DFT results

Ba4Zn2As3P [Cm] | PET-MAD-S 1.6+D3(BJ) (machine-learned potential) | atomic volume: 29.3 Å³ per atom
Ba2TcH7 [Cm], +2.25% shear strain between [001] and [010] | PET-OMat-S+D3(BJ) (machine-learned potential) | strain energy: 0.410 meV atom⁻¹ | τ_shear: 0.143 GPa